PW6B95-D3(BJ)//ωB97X-D3(BJ) gives the reactant complex of the gas-phase ligand exchange ScCp2Cl + SiH3N(CH3)2 → Sc(N(CH3)2)Cp2 + SiH3Cl (multiplicity = 1) (remark: not checked against measurements) a relative enthalpy ΔH at 298 K (isolated reactants taken as zero) of -67.6 kJ mol⁻¹.